First-principles data

HSE06-D3(BJ)//r2SCAN+rVV10 gives the reaction O-InMe(dmp)* + H2O → O-In(OH)(dmp)* + CH4 (co-reactant's ligand exchange; following O-H* + InMe2(dmp) → O-InMe(dmp)* + CH4; the grafted In is bonded to one O of the surface; dmp = 3-dimethylaminopropyl) on (101)-oriented alpha-cristobalite SiO2 with a silanol number of 4.9 OH/nm2 (all single silanols) (slab area 1.63 nm² per cell) (remark: r2SCAN+rVV10 missed its lab check on barriers) an activation energy Ea measured from the adsorbed state of 1.39 eV, a barrier height measured from the separated reactants of 0.67 eV and a reverse activation barrier Ea,r with respect to the adsorbed products of 1.52 eV.